Computed values

compound & system & functional & remark & result \\
\hline
Zr at an W site in a-W$_{64}$B$_{20}$N$_{16}$ & mean of the per-site values & PBEsol on r²SCAN geometries & not checked against measurements; a learned potential made the glass; some hops differ from the host atom's; sites were chosen for an easy hop of the host's atom & binding energy to a neighbouring W vacancy (positive if they attract) 0.71 eV \\
Be at an W site in a-Ta$_{40}$W$_{35}$Si$_{25}$ & mean of the per-site values & r2SCAN & not checked against measurements; a learned potential made the glass; only 1 site gave a value; sites were chosen for an easy hop of the host's atom & binding energy to a neighbouring W vacancy (positive if they attract) 0.36 eV; barrier to hop into a neighbouring W vacancy 2.12 eV; activation energy of the vacancy hop relative to W's own (barrier difference less binding) -1.01 eV \\